{"formula": "OH-terminated α-cristobalite SiO2(101) with 4.9 single Si-OH groups per nm²", "case": "gain peak (mostly the O-H stretch of OH bonded to Mo) in the infrared difference spectrum (after less before, reacting groups only, field normal to the surface, 20 cm-1 line width) of the step O-MoCl4* + H2O + H2O → O-MoCl3(OH)* + HCl + H2O (earlier: MoCl5 binds at O-H and loses Cl as HCl), cell area 1.6 nm²", "xc": "r2SCAN+rVV10", "remark": "such values missed their lab check in r2SCAN+rVV10; the product may have lower forms", "band position (harmonic approximation) [cm⁻¹]": 3677}
{"formula": "H/Si(110) (H-capped everywhere but the reacting site)", "case": "band of the antisymmetric Si-H stretch of SiH3 bonded to Ge (one mode per cell) at the reacting site before the step SiH3* → SiH* + H2(g) (at two bonded surface atoms (Ge-SiH3 and Ge-H)), cell area 1.3 nm²", "xc": "rev-vdW-DF2", "band position (harmonic approximation) [cm⁻¹]": 2137}